Computed values

Formula  Space group  System  Theory  Remark  Result
Ca2PdCu4Ge3  P-4m2  neutral point defect Va_Ca, 30 atoms per supercell  HSE06  -  DOS near EF (about ±0.4 eV) 0.335 states/eV per atom
MgCd2Se2Te  P3m1  (11-20) facet, 4.4 Å thin film  r2SCAN  -  electron affinity χ 3.33 eV
Heusler TiCu2Al  -  point defect Zn_Al, substituted fraction x = 1/8  r2SCAN  -  lattice parameter along the a axis 5.975 Å; average bond length at the dopant site (8 nearest neighbors) 2.590 Å; ΔV/V (per-atom volumes) -0.326 %
LiTaO2  P63/mmc  (11-20) surface, 5.8 Å film  TASK  -  electron affinity χ 2.12 eV
Sr4As2Te  Fd-3m  -  PBEsol  -  Voigt–Reuss–Hill shear modulus 5.34 GPa; aggregate Young's modulus Y (VRH) 15.11 GPa; single-crystal elastic constant C11 32.61 GPa; single-crystal elastic constant C12 28.73 GPa
Cu2Ni3Ge2  R-3m  (0001) facet, 12.3 Å thin film  optPBE-vdW  -  electron work function 4.35 eV
Ti2Nb2In  C2/m  (110) facet, 12.7 Å thin film  HSE06  -  DOS near EF (about ±0.2 eV) 0.918 states/eV per atom
trirutile Ta2VO6  -  point defect Ti_Ta, substituted fraction x = 1/8  HSE06  not the ground state; doubtful: it includes the strain energy of another functional's geometry  substitution energy -0.43 eV
YBiO2I2  -  Se substituting for I (next to 1 Bi, 4 I, 4 O and 4 Y) in a sheet, 1 in 8  r2SCAN  -  lattice parameter along the a axis 3.962 Å; thickness t measured between outermost atomic centres 6.131 Å; average bond length at the dopant site (13 nearest neighbors) 3.450 Å; ΔA_atom/A_atom -0.432 %
CaPtPdGa2  P4/nmm  (100) facet, 8.2 Å thin film  v2-sregTM  -  electron work function 3.79 eV
Ta4MoW3N4  I4mm  -  PET-OMat-S (machine-learned potential)  -  ΔEf -0.74 eV per atom
SrTi2Nb2O6  Cmmm  point defect S_O (3-fold site), substituted fraction x = 1/18  r2SCAN  doubtful: it includes the strain energy of another functional's geometry  substitution energy 3.37 eV
CrMo2CN2  P-6m2  (11-20) facet, 4.2 Å thin film  r2SCAN  -  mean nearest-neighbour distance 1.997 Å; slab thickness d between the centres of the outermost atoms 2.710 Å; minimum distance between any two atoms 1.897 Å
MoPAs  C2/m  -  PET-OMat-S (machine-learned potential)  without LO-TO splitting  highest phonon wavenumber at q = 0 (without LO–TO splitting) 403 1/cm
CrCo2  Cmcm  (001) facet, 9.8 Å thin film  MACE-MPA-0 (machine-learned potential)  -  surface energy γ 2.41 J/m^2
NbCoTe2  Cmce  -  PBEsol  doubtful: it includes the strain energy of another functional's geometry  ΔEf -0.32 eV per atom
Hf5Fe2Au  I4/mcm  neutral point defect Fe_Au, 32-atom supercell, referenced to the pure elements  r2SCAN  -  formation energy E_f 2.29 eV
AsS (arsenic monosulfide)  C2/m  point defect Sb_S, substituted fraction x = 1/24  LDA  -  DOS near EF (about ±0.4 eV) 0.132 states/eV per atom
TiWMoAl  F-43m  (110) facet, 6.6 Å thin film  PBEsol  -  DOS near EF (about ±0.2 eV) 0.887 states/eV per atom
ZnTe (zinc telluride)  -  point defect Ga_Zn, 3.7% Ga substitution  r2SCAN  doubtful  net spin magnetisation per cell 0.250 Bohr magnetons; maximum local spin moment 0.059 Bohr magnetons
CaMg2CdTe4  I4/mmm  -  LDA  -  ΔEf -0.89 eV per atom
MgHgS2  R-3m  I substituting for S, 1 in 14  r2SCAN  -  lattice parameter along the a axis 3.940 Å; c lattice constant 22.05 Å; average bond length at the dopant site (4 nearest neighbors) 2.879 Å; ΔV/V (per-atom volumes) 2.573 %
Co4Ni3Cu3  P3m1  -  PBEsol  -  DOS near EF (about ±0.4 eV) 0.977 states/eV per atom; spin polarisation of the electronic states near the Fermi level -59.91 %; maximum local spin moment 1.689 Bohr magnetons
Ga3AlAs4  P3m1  (11-20) facet, 4.0 Å thin film  r2SCAN  -  ionization energy 5.81 eV